| Compound | Space group | Case | Method | Result |
|---|---|---|---|---|
| CdPt$_2$Si$_2$ | No. 12 | using the MgPt$_2$Si$_2$ cell parameters | DFT-r2SCAN | density of states within about 0.2 eV of the Fermi level 0.311 states/eV per atom |
| PtNi2Ge4 | R-3m | - | DFT (LDA) | density of states within about 0.2 eV of the Fermi level 0.333 states/eV per atom |
| V$_3$PtN | No. 221 | - | GAM | density of states within about 0.2 eV of the Fermi level 0.943 states/eV per atom |
| Au$_3$Cd$_2$ | No. 139 | - | DFT-r2SCAN | density of states within about 0.2 eV of the Fermi level 0.254 states/eV per atom |
| AgPdGa | No. 187 | using the MgPdGa cell parameters | DFT-PBEsol | density of states within about 0.2 eV of the Fermi level 0.351 states/eV per atom; mean Fermi velocity 8.844 10⁵ m/s; Drude plasma energy (mean over directions) 7.331 eV; Drude plasma energy (in the basal plane) 7.976 eV; Drude plasma energy (along c) 5.829 eV; resistivity times mean free path, ρλ (mean over directions) 9.421 10⁻¹⁶ Ω m² |
| SrRuSi$_3$ | No. 107 | using the SrRuGe$_3$ cell parameters | AM05 | density of states within about 0.2 eV of the Fermi level 0.568 states/eV per atom |
| Hf$_2$IrNi$_3$ | No. 166 | - | DFT-HSE06 | density of states within about 0.2 eV of the Fermi level 0.530 states/eV per atom |
| ordered Be$_2$Zr$_{0.5}$Ti$_{0.5}$ | No. 71 | +1% (001) biaxial strain, out-of-plane dimension fixed | DFT-HSE06 | density of states within about 0.2 eV of the Fermi level 0.385 states/eV per atom; energy relative to the unstrained cell 2.479 meV/atom; mean in-plane stress, positive in tension 3.123 GPa |